Computed values

Within r²SCAN+rVV10, a shorted capacitor of wurtzite Ga0.67Sc0.33N (0001) between Ta-ended TaC(111) electrodes (8 cation planes thick, ordered alloy with zigzag chains of the rarer cation, rock-salt TaC strained to fit the film, abrupt single-domain model, at the interface that the polarization points toward) (remark: not checked against measurements) is found to have a number of contacts per unit area between film N and electrode Ta atoms of 10.6 per nm², a shortest contact distance between film N and electrode Ta atoms of 2.61 Å, an interatomic distance averaged over N(film)···Ta(electrode) contacts of 2.73 Å, a number of contacts per unit area between film Ga and electrode Ta atoms of 21.1 per nm², a shortest contact distance between film Ga and electrode Ta atoms of 2.79 Å and an interatomic distance averaged over Ga(film)···Ta(electrode) contacts of 2.81 Å.